DFT results

| compound | space group | system | method | result |
|---|---|---|---|---|
| KLaTi₂O₆ | No. 38 | [001], [100] shear strain component = +3.6% | HSE | calculated band gap 3.6 eV |
| ReNiP | No. 216 | - | rSCAN | density of states within about 0.2 eV of the Fermi level 0.904 states/eV per atom; mean Fermi velocity 2.244 10⁵ m/s |
| Co2Ni2SiGe3 | Pm | -3% uniaxial strain along [010] | GGA-PBEsol | longest distance from Ni to its first shell of neighbours 2.855 Å; mean transverse strain 1.225 % |
| WMoSe₄ | - | two-dimensional crystal | GGA-PBEsol | calculated band gap 1.6 eV |